DFT results

compound  case  functional  remark  result
a-InGaZnO (In:Ga:Zn = 5:1:3)  O atom (bonded to 1 In and 3 Zn at 1.91 to 2.35 Å), no defects, quench #2  r²SCAN with semicore states  such values missed their lab check; a learned potential made the glass  NQCC C_Q for ¹⁷O -1.60 MHz
a-InGaZnO (In:Ga:Zn = 4:1:1)  O atom (bonded to 2 In and 2 Ga at 1.91 to 2.40 Å), no defects, quench #3  r2SCAN meta-GGA  such values missed their lab check; a learned potential made the glass  NQCC C_Q for ¹⁷O 2.58 MHz; quadrupolar asymmetry parameter η_Q 0.17